At the hybrid DFT (HSE06) level, Cd2HgSeTe2 (space group Cm) (+1.12% shear strain between [001] and [010]) shows an average nearest-neighbour interatomic distance of 2.726 Å, a shortest Te–neighbor distance in the first coordination shell of 2.819 Å and a maximum distance from Te to its first-shell neighbors of 2.846 Å.
At the DFT (r2SCAN) level, B1 tantalum carbide (+4.5% strain along [110], no Poisson relaxation) shows an average nearest-neighbour interatomic distance of 2.231 Å, a shortest C–neighbor distance in the first coordination shell of 2.231 Å and a maximum distance from C to its first-shell neighbors of 2.282 Å.
According to DFT (r2SCAN), Z-phase TaCrN (space group P4/nmm) (ε$_{biax}$ = +1.5% in the (001) plane, all other strains zero) has an average nearest-neighbour interatomic distance of 2.108 Å, a shortest Ta–neighbor distance in the first coordination shell of 2.177 Å and a maximum distance from Ta to its first-shell neighbors of 2.314 Å.
At the DFT (PBEsol) level, AlAsTe$_2$ (space group R3m) (lattice fixed to that of TlAsTe$_2$) shows an average nearest-neighbour interatomic distance of 2.863 Å and an average Al-site bond length (6 nearest neighbors) of 3.266 Å.
At the DFT (r2SCAN) level, ZnZr2N (space group R3m) (on the lattice of MgZr2N) shows an average nearest-neighbour interatomic distance of 2.516 Å and an average Zn-site bond length (12 nearest neighbors) of 3.250 Å.
According to DFT (r2SCAN), CdHg5Te6 (space group P3m1) (+1.6% uniaxial strain along [0001], other dimensions held) has an average nearest-neighbour interatomic distance of 2.859 Å, a shortest Te–neighbor distance in the first coordination shell of 2.854 Å and a maximum distance from Te to its first-shell neighbors of 2.873 Å.
According to DFT (PBEsol), Ba$_2$Sr$_2$As$_2$O (space group I4/mmm) (lattice fixed to that of Ba$_2$Ca$_2$As$_2$O) has an average nearest-neighbour interatomic distance of 2.755 Å and an average Sr-site bond length (2 nearest neighbors) of 2.332 Å.
According to hybrid DFT (HSE06), BeZnSn$_2$P$_2$As$_2$ (space group P1) (lattice fixed to that of BeZnGe$_2$P$_2$As$_2$) has an average nearest-neighbour interatomic distance of 2.222 Å and an average Sn-site bond length (4 nearest neighbors) of 2.487 Å.
At the r2SCAN+D3(BJ) level, ZrSnPtS6 (space group P3m1) (+2.25% shear strain between [1-100] and [0001]) shows an average nearest-neighbour interatomic distance of 2.503 Å, a shortest Pt–neighbor distance in the first coordination shell of 2.403 Å and a maximum distance from Pt to its first-shell neighbors of 2.405 Å.
At the DFT (r2SCAN) level, Ta3Ir (space group Pm-3n) (on the lattice of Mo3Ir) shows an average nearest-neighbour interatomic distance of 2.560 Å and an average Ta-site bond length (14 nearest neighbors) of 2.890 Å.
At the DFT (r2SCAN) level, Ta$_4$Zr$_2$C$_3$ (space group P31m) (lattice fixed to that of Ta$_4$Nb$_2$C$_3$) shows an average nearest-neighbour interatomic distance of 2.175 Å and an average Zr-site bond length (3 nearest neighbors) of 2.254 Å.
According to DFT (r2SCAN), MoNi (space group Pmma) (strained +4.5% in shear between [001] and [100]) has an average nearest-neighbour interatomic distance of 2.549 Å, a shortest Ni–neighbor distance in the first coordination shell of 2.506 Å and a maximum distance from Ni to its first-shell neighbors of 2.738 Å.
According to DFT (r2SCAN), LiCuAl$_2$S$_4$ (space group I-4) (lattice fixed to that of LiCuAl$_2$Se$_4$) has an average nearest-neighbour interatomic distance of 2.388 Å and an average S-site bond length (4 nearest neighbors) of 2.442 Å.
According to r2SCAN+D3(BJ), NbSnS$_2$Se$_2$ (space group P-3m1) (ε$_{biax}$ = +2.4% in the (0001) plane, all other strains zero) has an average nearest-neighbour interatomic distance of 2.605 Å, a shortest Nb–neighbor distance in the first coordination shell of 2.635 Å and a maximum distance from Nb to its first-shell neighbors of 2.635 Å.
At the DFT (r2SCAN) level, ScRuCo$_2$C (space group P4/mmm) (ε$_{biax}$ = +2% in the (001) plane, all other strains zero) shows an average nearest-neighbour interatomic distance of 2.130 Å, a shortest Ru–neighbor distance in the first coordination shell of 2.011 Å and a maximum distance from Ru to its first-shell neighbors of 2.011 Å.
At the DFT (PBEsol) level, Ti$_2$Ge$_2$O$_7$ (space group C2/m) (lattice fixed to that of Ti$_2$Si$_2$O$_7$) shows an average nearest-neighbour interatomic distance of 1.776 Å and an average Ge-site bond length (4 nearest neighbors) of 1.739 Å.
At the DFT (r2SCAN) level, AuSn2Sb (space group R-3m) (+3% biaxial strain in the (0001) plane, other dimensions held) shows an average nearest-neighbour interatomic distance of 2.968 Å, a shortest Au–neighbor distance in the first coordination shell of 2.917 Å and a maximum distance from Au to its first-shell neighbors of 2.917 Å.
At the DFT (PBEsol) level, indium bismuthide (space group P4/nmm) (ε$_{biax}$ = +2.4% in the (001) plane, all other strains zero) shows an average nearest-neighbour interatomic distance of 3.157 Å, a shortest In–neighbor distance in the first coordination shell of 3.157 Å and a maximum distance from In to its first-shell neighbors of 3.873 Å.
At the DFT (PBEsol) level, Sc$_2$CS (space group R-3m) (lattice fixed to that of Sc$_2$NS) shows an average nearest-neighbour interatomic distance of 2.345 Å and an average C-site bond length (6 nearest neighbors) of 2.277 Å.
According to DFT (r2SCAN), LiTiIrSn (space group F-43m) (lattice fixed to that of LiHfIrSn) has an average nearest-neighbour interatomic distance of 2.782 Å and an average Ti-site bond length (8 nearest neighbors) of 2.782 Å.
At the r2SCAN+D3(BJ) level, MgTe (space group R-3m) (-3% uniaxial strain along [11-20], other dimensions held) shows an average nearest-neighbour interatomic distance of 2.751 Å, a shortest Mg–neighbor distance in the first coordination shell of 2.751 Å and a maximum distance from Mg to its first-shell neighbors of 2.887 Å.
At the hybrid DFT (HSE06) level, TlYS2 (space group R3m) (on the lattice of CsYS2) shows an average nearest-neighbour interatomic distance of 2.849 Å and an average Tl-site bond length (6 nearest neighbors) of 3.496 Å.
At the DFT (r2SCAN) level, ZnPd$_2$Cu (space group Fm-3m) (ε$_{biax}$ = +1.6% in the (110) plane, all other strains zero) shows an average nearest-neighbour interatomic distance of 2.612 Å, a shortest Cu–neighbor distance in the first coordination shell of 2.613 Å and a maximum distance from Cu to its first-shell neighbors of 2.639 Å.
According to DFT (r2SCAN), RuNi2Ag (space group R-3m) (on the lattice of CoNi2Ag) has an average nearest-neighbour interatomic distance of 2.528 Å and an average Ru-site bond length (12 nearest neighbors) of 2.550 Å.
At the DFT (r2SCAN) level, MgPb$_2$Sn$_2$S$_5$ (space group Imm2) (lattice fixed to that of MgPb$_2$Sn$_2$Se$_5$) shows an average nearest-neighbour interatomic distance of 2.821 Å and an average S-site bond length (6 nearest neighbors) of 3.012 Å.
According to DFT (r2SCAN), AgO2 (space group Immm) (on the lattice of LiO2) has an average nearest-neighbour interatomic distance of 1.644 Å and an average Ag-site bond length (8 nearest neighbors) of 2.146 Å.
At the DFT (r2SCAN) level, Sr4SeTe3 (space group Cmmm) (on the lattice of Ca4SeTe3) shows an average nearest-neighbour interatomic distance of 3.106 Å and an average Sr-site bond length (6 nearest neighbors) of 3.142 Å.
At the DFT (r2SCAN) level, TaRuRhGa (space group F-43m) (lattice fixed to that of ZrRuRhGa) shows an average nearest-neighbour interatomic distance of 2.713 Å and an average Ta-site bond length (8 nearest neighbors) of 2.713 Å.
At the DFT (r2SCAN) level, CsKPbF$_6$ (space group P3m1) (ε$_{biax}$ = -3% in the (0001) plane, all other strains zero) shows an average nearest-neighbour interatomic distance of 2.248 Å, a shortest F–neighbor distance in the first coordination shell of 2.068 Å and a maximum distance from F to its first-shell neighbors of 2.076 Å.
According to DFT (r2SCAN), yttrium nitride (space group P6$_3$/mmc) (strained +1.5% in shear between [1-100] and [11-20]) has an average nearest-neighbour interatomic distance of 2.317 Å, a shortest N–neighbor distance in the first coordination shell of 2.317 Å and a maximum distance from N to its first-shell neighbors of 2.452 Å.
According to DFT (r2SCAN), Sc3HfTa2P6 (space group C2/m) (on the lattice of Sc3HfZr2P6) has an average nearest-neighbour interatomic distance of 2.586 Å and an average Ta-site bond length (6 nearest neighbors) of 2.597 Å.
According to DFT (r2SCAN), Pb$_3$CdTe$_4$ (space group Pmmm) (ε$_{biax}$ = +2% in the (001) plane, all other strains zero) has an average nearest-neighbour interatomic distance of 3.195 Å, a shortest Cd–neighbor distance in the first coordination shell of 3.121 Å and a maximum distance from Cd to its first-shell neighbors of 3.303 Å.